Calculated properties

| Formula | Symmetry | System | Method | Remark | Quadrupole coupling eQVzz/h of ¹⁴N [MHz] | Net spin on the atom (in its Voronoi cell) [electrons] |
|---|---|---|---|---|---|---|
| wurtzite aluminum nitride | P6$_{3}$mc, No. 186 | pair made of a native nitrogen interstitial and a zirconium-for-aluminum substitution, charge -1, spin 1/2, about C1 symmetry, nucleus: N with 4 Al at 1.82 to 1.96 Å, 4.5 Å from the atom with the most spin | r2SCAN on HSE06 geometries | this charge is never the stable one | -0.79 | 0.064 |
| beta-Si3N4 | P63/m | Hf on Si's site next to a vacancy of N, charge 0, spin 1/2, on the N site with 3 Si at a mean 1.73 Å, about Cs symmetry, nucleus: N with 3 Si at 1.75 to 1.79 Å and 1 Hf at 2.74 Å, 2.74 Å from the atom with the most spin | r2SCAN on HSE06 geometries | - | -1.84 | 0.072 |